Computed values

low-density amorphous structure of InGaZnO4 at 5.24 grams per cubic centimetre, O atom (bonded to 1 In and 3 Zn; 2.69 Å from the defect) at an O vacancy holding one H (charge +1; as H on metal; the missing O was bonded to 1 In, 1 Ga and 1 Zn; nearest metals Ga at 1.6 Å, Zn at 2.1 Å, In at 2.5 Å, Zn at 3.0 Å and In at 3.6 Å) by r²SCAN (remark: not checked against measurements; a learned potential made the glass; without the cell's charged background, about 0.2 eV higher per unit of positive charge; with the core hole its sign may differ) → initial-state ΔBE(O 1s) vs. the O mean in the defect-free film 0.40 eV, initial-state chemical shift of the O 1s XPS binding energy from the same atom's defect-free value 0.13 eV